compound, space group, case, theory, surface energy [J/m2]
orthorhombic SrPdIn, "Pnma, no. 62", "(001) face, 16.9-Å-thick slab", DFT (r2SCAN), 0.89
tetragonal Mn4RhCo3, "I4/mmm, no. 139", "(100) face, 6.1-Å-thick slab", r²SCAN+rVV10, 2.57
tetragonal Nb2Pd, "I4/mcm, no. 140", "(100) face, 6.3-Å-thick slab", MACE-MPA-0 (machine-learned potential), 1.96
monoclinic CoCu7, "P21/m, no. 11", "(010) face, 5.0-Å-thick slab", MACE-MPA-0 (machine-learned potential), 1.58